First-principles data

the aqueous equilibrium [Y(OH)3(H2O)4] ⇌ [Y(OH)4(H2O)2]⁻ + H2O + H⁺ / ωB97M-V/SMD//B3LYP-D4 with 12 explicit outer waters plus a DLPNO-CCSD(T) correction found without them (remark: the same calculation in ωB97M-V/SMD missed its lab check; the method's mean absolute error on like measurements is 1.9 log units) / acid dissociation exponent at 25 °C 12.1
protolytic equilibrium [GeCl₂(OH)₂(H₂O)] ⇌ [GeCl₂(OH)₃]⁻ + H⁺ in aqueous medium / LC-ωPBE-D3(BJ)/SMD//B3LYP-D4 with no outer waters and a literature proton hydration energy (remark: the same calculation in ωB97M-V/SMD missed its lab check; the method's mean absolute error on like measurements is 4.1 log units) / acid dissociation exponent at 25 °C -1.4
the aqueous equilibrium [SbF(OH)5]⁻ ⇌ [SbOF(OH)4]²⁻ + H⁺ / r²SCAN-D4/SMD//B3LYP-D4 with 12 explicit outer waters (remark: the same calculation in ωB97M-V/SMD missed its lab check; the method's mean absolute error on like measurements is 2.6 log units) / acid dissociation exponent at 25 °C 9.9
dissociation of [Pb(NO₃)(H₂O)₄]⁺ into [Pb(NO₃)(OH)(H₂O)₂], H₂O and H⁺ in water, ligand, in any protonation state: nitrate / ωB97M-V/SMD//B3LYP-D4 with no outer waters and a literature proton hydration energy (remark: this method missed its lab check; the method's mean absolute error on like measurements is 4.1 log units) / acid dissociation exponent at 25 °C 3.7 / standard Gibbs free energy change for the reaction at 25 °C 20.9 kJ mol⁻¹
the aqueous equilibrium [In(C2O4)(H2O)4]⁺ ⇌ [In(C2O4)(OH)(H2O)3] + H⁺, ligand, in any protonation state: oxalate / DLPNO-CCSD(T)/CBS//B3LYP-D4 plus ωB97M-V/SMD solvation with no outer waters and a literature proton hydration energy (remark: the same calculation in ωB97M-V/SMD missed its lab check; the method's mean absolute error on like measurements is 4.4 log units) / acid dissociation exponent at 25 °C 1.5
protolytic equilibrium [Al(C₂H₅O₇P₂)(H₂O)₄] ⇌ [Al(C₂H₄O₇P₂)(H₂O)₄]⁻ + H⁺ in aqueous medium, ligand, in any protonation state: 1-hydroxyethane-1,1-diphosphonate / PBE0-D3(BJ)/SMD//B3LYP-D4 with 12 explicit outer waters (remark: the same calculation in ωB97M-V/SMD missed its lab check; the method's mean absolute error on like measurements is 2.2 log units) / acid dissociation exponent at 25 °C 3.7
reaction [Al(C₆H₄O₂)(H₂O)₄]⁺(aq) ⇌ [Al(C₆H₄O₂)(OH)(H₂O)₃](aq) + H⁺(aq), ligand, in any protonation state: catecholate / r²SCAN-D4/SMD//B3LYP-D4 with 12 explicit outer waters (remark: the same calculation in ωB97M-V/SMD missed its lab check; the method's mean absolute error on like measurements is 2.6 log units) / acid dissociation exponent at 25 °C 2.9
the aqueous equilibrium [WO2Cl2(H2O)2] ⇌ [WO2Cl2(OH)(H2O)]⁻ + H⁺ / r²SCAN-D4/SMD//B3LYP-D4 with 12 explicit outer waters (remark: the same calculation in ωB97M-V/SMD missed its lab check; the method's mean absolute error on like measurements is 2.6 log units) / acid dissociation exponent at 25 °C -3.5
dissociation of [YCl₂(H₂O)₆]⁺ into [YCl₂(OH)(H₂O)₄], H₂O and H⁺ in water / DLPNO-CCSD(T)/CBS//B3LYP-D4 plus ωB97M-V/SMD solvation with no outer waters and a literature proton hydration energy (remark: the same calculation in ωB97M-V/SMD missed its lab check; the method's mean absolute error on like measurements is 4.4 log units) / acid dissociation exponent at 25 °C 9.3
aqueous H⁺ dissociation ([Fe(OH)₃(H₂O)₃] = [Fe(OH)₄]⁻ + 2 H₂O + H⁺) / LC-ωPBE-D3(BJ)/SMD//B3LYP-D4 with no outer waters and a literature proton hydration energy (remark: the same calculation in ωB97M-V/SMD missed its lab check; the method's mean absolute error on like measurements is 4.1 log units) / acid dissociation exponent at 25 °C 1.3
the aqueous equilibrium [Ce(C2H4NO2)(H2O)7]²⁺ ⇌ [Ce(C2H4NO2)(OH)(H2O)5]⁺ + H2O + H⁺, ligand, in any protonation state: glycinate / LC-ωPBE-D3(BJ)/SMD//B3LYP-D4 with no outer waters and a literature proton hydration energy (remark: the same calculation in ωB97M-V/SMD missed its lab check; the method's mean absolute error on like measurements is 4.1 log units) / acid dissociation exponent at 25 °C 8.1
acid dissociation [Ce(SO₄)₂(H₂O)₅] ⇌ [Ce(SO₄)₂(OH)(H₂O)₃]⁻ + H₂O + H⁺ in aqueous solution, ligand, in any protonation state: sulfate / r²SCAN-D4/SMD//B3LYP-D4 with no outer waters and a literature proton hydration energy (remark: the same calculation in ωB97M-V/SMD missed its lab check; the method's mean absolute error on like measurements is 4.0 log units) / acid dissociation exponent at 25 °C 0.0
ionization of [Ta(OH)₃(H₂O)₃]²⁺ in water to H⁺ and the conjugate base [Ta(OH)₄(H₂O)₂]⁺ / LC-ωPBE-D3(BJ)/SMD//B3LYP-D4 with no outer waters and a literature proton hydration energy (remark: the same calculation in ωB97M-V/SMD missed its lab check; the method's mean absolute error on like measurements is 4.1 log units) / acid dissociation exponent at 25 °C -6.7
the aqueous equilibrium [In(NH3)2(H2O)4]³⁺ ⇌ [In(NH3)2(OH)(H2O)3]²⁺ + H⁺ / LC-ωPBE-D3(BJ)/SMD//B3LYP-D4 with no outer waters and a literature proton hydration energy (remark: the same calculation in ωB97M-V/SMD missed its lab check; the method's mean absolute error on like measurements is 4.1 log units) / acid dissociation exponent at 25 °C 2.7
the aqueous equilibrium [Bi(NH3)2(H2O)6]³⁺ ⇌ [Bi(NH3)2(OH)(H2O)3]²⁺ + 2 H2O + H⁺ / PBE0-D3(BJ)/SMD//B3LYP-D4 with 12 explicit outer waters (remark: the same calculation in ωB97M-V/SMD missed its lab check; the method's mean absolute error on like measurements is 2.2 log units) / acid dissociation exponent at 25 °C -0.4
acid dissociation [RuO₃(OH)(H₂O)] ⇌ [RuO₄]⁻ + H₂O + H⁺ in aqueous solution / ωB97M-V/SMD//B3LYP-D4 with no outer waters and a literature proton hydration energy (remark: this method missed its lab check; the method's mean absolute error on like measurements is 4.1 log units) / acid dissociation exponent at 25 °C -5.2 / standard Gibbs free energy change for the reaction at 25 °C -29.4 kJ mol⁻¹
the aqueous equilibrium [Cu(C2HO4)(H2O)2] ⇌ [Cu(C2O4)(H2O)]⁻ + H2O + H⁺, ligand, in any protonation state: oxalate / PBE0-D3(BJ)/SMD//B3LYP-D4 with no outer waters and a literature proton hydration energy (remark: the same calculation in ωB97M-V/SMD missed its lab check; the method's mean absolute error on like measurements is 4.1 log units) / acid dissociation exponent at 25 °C 3.4
H⁺ release on reaction of aqueous [Ge(HO₂)(OH)₄]⁻ with H₂O to form [Ge(HO₂)(OH)₅]²⁻, ligand, in any protonation state: peroxide / ωB97M-V/C-PCM//B3LYP-D4 with no outer waters and a literature proton hydration energy (remark: the same calculation in ωB97M-V/SMD missed its lab check) / acid dissociation exponent at 25 °C 22.2
acid dissociation [Ir(OH)₅(H₂O)]⁻ ⇌ [Ir(OH)₆]²⁻ + H⁺ in aqueous solution / LC-ωPBE-D3(BJ)/SMD//B3LYP-D4 with no outer waters and a literature proton hydration energy (remark: the same calculation in ωB97M-V/SMD missed its lab check; the method's mean absolute error on like measurements is 4.1 log units) / acid dissociation exponent at 25 °C 12.6
the aqueous equilibrium [WO2(C2H4O2)(OH)2(H2O)] ⇌ [WO2(C2H3O2)(OH)2(H2O)]⁻ + H⁺, ligand, in any protonation state: acetate / PBE0-D3(BJ)/SMD//B3LYP-D4 with 12 explicit outer waters (remark: the same calculation in ωB97M-V/SMD missed its lab check; the method's mean absolute error on like measurements is 2.2 log units) / acid dissociation exponent at 25 °C 1.9
H⁺ release on reaction of aqueous [WO₂(C₄H₄O₆)(OH)]⁻ with H₂O to form [WO₂(C₄H₃O₆)(OH)(H₂O)]²⁻, ligand, in any protonation state: L-tartrate / ωB97M-V/SMD//B3LYP-D4 with 12 explicit outer waters plus a DLPNO-CCSD(T) correction found without them (remark: the same calculation in ωB97M-V/SMD missed its lab check; the method's mean absolute error on like measurements is 1.9 log units) / acid dissociation exponent at 25 °C 4.4
reaction [FeF₂(H₂O)₄]⁺(aq) ⇌ [FeF₂(OH)(H₂O)₃](aq) + H⁺(aq) / PBE0-D3(BJ)/SMD//B3LYP-D4 with 12 explicit outer waters (remark: the same calculation in ωB97M-V/SMD missed its lab check; the method's mean absolute error on like measurements is 2.2 log units) / acid dissociation exponent at 25 °C 3.8
the aqueous equilibrium C2H5N4⁺ ⇌ C2H4N4 + H⁺, ligand, in any protonation state: 3-amino-1,2,4-triazole / ωB97M-V/SMD//B3LYP-D4 with 12 explicit outer waters (remark: the method's mean absolute error on like measurements is 1.1 log units) / acid dissociation exponent at 25 °C 5.2 / standard Gibbs free energy change for the reaction at 25 °C 29.5 kJ mol⁻¹
reaction [Pd(OH)(H₂O)₃]⁺(aq) ⇌ [Pd(OH)₂(H₂O)₂](aq) + H⁺(aq) / PBE0-D3(BJ)/SMD//B3LYP-D4 with no outer waters and a literature proton hydration energy (remark: the same calculation in ωB97M-V/SMD missed its lab check; the method's mean absolute error on like measurements is 4.1 log units) / acid dissociation exponent at 25 °C 4.8